DFT results

G0W0@r²SCAN predicts that amorphous In2O3 (remark: a learned potential made the glass; larger cells give narrower gaps) has a calculated bandgap with tail states included of 2.14 eV.
ωB97M-V//r²SCAN+rVV10 predicts that HfBr4/Si(100)-(2×1)-H (one H bonded to each dimer atom) (adsorbed without dissociation, 0.85/nm²) (remark: not checked against measurements) has an adsorbate binding energy Eb (more negative = stronger binding) of -0.60 eV.